crystal, symmetry, case, method, remark, surface energy relative to the bulk and H2 molecules [J/m²]
diamond-cubic Ge, Fd-3m, "(111) surface, 13.3 Å film, hydrogen-capped", DFT (PBE), -, 0.276
BC8 Si (110), -, "d_slab = 7.1 Å, hydrogen termination", r2SCAN meta-GGA, doubtful: it includes the strain energy of another functional's geometry, 0.048
SiGe (100), Iba2, "d_slab = 10.2 Å, hydrogen termination", r2SCAN meta-GGA, -, 0.134
3C-SiC (110), F-43m, "d_slab = 12.4 Å, hydrogen termination", r2SCAN meta-GGA, doubtful: it includes the strain energy of another functional's geometry, -0.045